DFT results

## Cs$_2$TlRhCl$_6$ (space group Fm$\bar{3}$m)
PET-OMAD-S+D3(BJ) (machine-learned potential) results
shear modulus (Hill average): 12.46 GPa
Young's modulus (Hill average): 32.50 GPa
elastic constant C11: 70.31 GPa
elastic constant C12: 6.33 GPa
elastic constant C44: 5.81 GPa
Poisson's ratio (Hill average): 0.304

## VPt$_3$Se$_6$Te$_2$ (space group P3m1), ε_[11$\bar{2}$0] = -2%, uniaxial
rev-vdW-DF2 results
spin polarisation near the Fermi level: 44.30 %
largest spin moment on one atom: 1.650 μB
energy relative to the unstrained cell: 2.042 meV/atom
uniaxial stress, positive in tension: -1.511 GPa

## SrPdCuGe2 (space group I-4m2)
hybrid DFT (HSE06) results
remark: doubtful: it includes the strain energy of another functional's geometry
formation energy: -0.57 eV/atom

## V2CrFe (space group Fm-3m), on the lattice of V2MoFe
OFR2 results
calculated band gap: 0.00 eV

## KRuO$_3$ (space group P2$_1$/c), biaxially strained by -0.5% in the (001) plane
B1WC results
calculated band gap: 2.03 eV

## MoSbF6 (space group P3)
DFT-PBEsol results
remark: not the ground state
electron effective mass: 1.07 m_e

## MgHf3C (space group Pm-3m)
MS-PBEl results
density of states within about 0.2 eV of the Fermi level: 0.421 states/eV per atom

## NiAgRu6 (space group P2/m)
MACE-MPA-0 (machine-learned potential) results
bulk modulus: 240 GPa

## Ti3NbFe2 (space group P4/mmm)
hybrid DFT (HSE06) results
density of states within about 0.2 eV of the Fermi level: 0.365 states/eV per atom
shear modulus (Hill average): 105.1 GPa
Young's modulus (Hill average): 264.7 GPa
elastic constant C11: 375.6 GPa
elastic constant C12: 80.72 GPa
elastic constant C13: 108.8 GPa

## AlGaV2O8 (space group Cm)
DFT-PBEsol results
calculated smallest direct gap: 2.428 eV

## GaIn$_4$AsSb$_4$ (space group R3m)
DFT-PBEsol results
volume: 32.3 Å³/atom

## NbCo$_2$Ir (space group Fm$\bar{3}$m), in the NbCo$_2$Al lattice
LAK results
density of states within about 0.2 eV of the Fermi level: 0.877 states/eV per atom
mean Fermi velocity: 3.495 10⁵ m/s
spin polarisation near the Fermi level: -19.87 %
largest spin moment on one atom: 2.072 μB

## NbNi$_2$Zn$_3$ (space group P4/mmm)
HISS results
density of states within about 0.2 eV of the Fermi level: 0.339 states/eV per atom

## MnGaGe (space group P4/nmm), +2% biaxial strain parallel to (001), zero out-of-plane strain
DFT-PBEsol results
mean distance to the nearest neighbour: 2.518 Å
shortest distance from Mn to its first shell of neighbours: 2.532 Å
longest distance from Mn to its first shell of neighbours: 2.807 Å

## BaAl$_4$ (space group I4/mmm), biaxially strained by -0.75% in the (001) plane
PBEsol+D3 results
calculated band gap: 0.00 eV

## Hf5Mn4Cu (space group P4/mmm), +2.4% uniaxial strain along [110]
DFT (r2SCAN) results
density of states within about 0.2 eV of the Fermi level: 0.856 states/eV per atom
spin polarisation near the Fermi level: -45.27 %
largest spin moment on one atom: 1.454 μB

## Ca2Fe2Ge2N (space group C2/m)
MACE-MPA-0 (machine-learned potential) results
formation energy: -0.57 eV/atom

## KBa$_2$O$_6$I (space group R$\bar{3}$)
DFT (r2SCAN) results
median energy of the optical transitions: 10.01 eV

## RhTi7 (space group Fm-3m)
DFT-PBEsol results
remark: doubtful: the average over energy may be far from the value at the Fermi level itself, and can even change the other way
density of states within about 0.2 eV of the Fermi level: 1.727 states/eV per atom

## tellurite (TeO$_2$), biaxially strained by -3% in the (001) plane
HSE06+D3 results
longest distance from Te to its first shell of neighbours: 2.122 Å
strain normal to the (001) plane: 2.624 %

## InMoN$_2$ (space group R$\bar{3}$m)
r2SCAN+rVV10 results
density of states within about 0.2 eV of the Fermi level: 0.581 states/eV per atom
mean Fermi velocity: 3.900 10⁵ m/s

## SrBi$_2$S$_4$ (space group Cmcm)
r2SCAN+D3(BJ) results
calculated band gap: 1.30 eV

## HfZr2NbSe8 (space group I4/mmm)
DFT (r2SCAN) results
density: 6.518 g/cm³
mean distance to the nearest neighbour: 2.799 Å
lattice constant a: 6.516 Å
lattice constant c: 13.03 Å
mean distance from the Se site to its 4 nearest neighbours: 2.821 Å

## AgCu2O4 (space group Imma)
DFT (r2SCAN) results
density of states within about 0.4 eV of the Fermi level: 0.432 states/eV per atom